Computed values

Ge1 O6 Pb2 Si1 (#8) by r2SCAN (remark: doubtful: it includes the strain energy of another functional's geometry) → energy of mixing from PbGeO3 and PbSiO3 in the Cm structure 75.75 meV/atom
rock-salt LiCl (Fm-3m), (110) surface, 9.1 Å film by PBE → ionization energy 6.68 eV
ordered Si₀.₅Ge₂.₅N₄ (#9) by MACE-MPA-0 (machine-learned potential) → bulk modulus 162 GPa
ordered W₀.₅Mo₀.₅ (#65) by revPBE → density of states within about 0.2 eV of the Fermi level 0.528 states/eV per atom, mean Fermi velocity 7.842 10⁵ m/s
In3Ga3AsP5 (Cm) by r2SCAN (remark: doubtful: it includes the strain energy of another functional's geometry) → energy of mixing from InGaAs2 and InGaP2 in the R3m structure 10.55 meV/atom
C1 Ge3 Si4 (#8), (010) facet, 7.3 Å thick film by LDA → mean distance to the nearest neighbour 2.110 Å, distance between the film's outermost nuclei 6.890 Å, shortest distance between two atoms 1.789 Å
Al1 Ga1 In2 S6 (#146), point defect Pb_In (site 1 of 2), 1 of 6 replaced by SCAN → calculated gap between filled and empty levels 0.000 eV
ScAu3 (P63/mmc), neutral Au-on-Sc antisite, 24-atom cell by r2SCAN → mean outward shift of the defect site's first shell of neighbours 0.017 Å, largest shift of a host atom 0.062 Å